PBEsol gives an isolated Ru impurity in Hf₃SiC (Cmcm, No. 63) a solution energy of Ru relative to its pure element of 0.38 eV, a ΔH_sol(Ru) at saturation of 1.45 eV and a misfit volume of Ru of 1.5 Å³.
r2SCAN predicts that YAg₃Te₃ (R3̄, No. 148) has a formation enthalpy of -0.67 eV per atom.
HSE06 predicts that Na₂Zn₂Mo₂O₉ (P3̄c1, No. 165) has a volume per atom of 11.9 Å³ per atom.
r2SCAN predicts that the (110) surface of Hf2Pd2In (P4/mbm) has a surface energy per unit area of 1.74 J/m².
r2SCAN gives AlTi3N4 (Pm-3m) a G of 201 GPa and a Young's modulus E of 489 GPa.
In the lab, CaIn2S4 (Fd-3m) shows a band gap of 1.98 eV. r2SCAN gives calcium indium sulfide (Imma, No. 74) a calculated E_gap of 0.88 eV.
r2SCAN (on a learned potential's structures, which DFT didn't relax again where its forces were small, with any size correction from that potential's own relaxations) predicts that Y₃AlO₆ (Cmc2₁, No. 36) (remark: here with no correction for the supercell's size) has an Em (H_i, 3D) of 0.691 eV.
r2SCAN gives the (001) surface of Ca4Zn3Si (Pmm2) a surface energy per unit area of 0.52 J/m².
r2SCAN predicts that a (112̄1)-oriented Y₃Pt₂In₃ surface (P6̄2m, No. 189) has a r²SCAN adsorption energy E_ads of molecularly adsorbed H₂S of -0.67 eV.
r2SCAN+rVV10 predicts that Na₆ZnO₄ (P6₃mc, No. 186) has a volume per atom of 12.8 Å³ per atom.
r2SCAN predicts that a (310)-oriented Zr₄IrCu surface (I422, No. 97) has a vacuum work function of 3.70 eV.
r2SCAN+rVV10 gives a (001)-oriented RbLaS₄ surface (P4/nbm, No. 125) a surface energy per unit area of 0.46 J/m².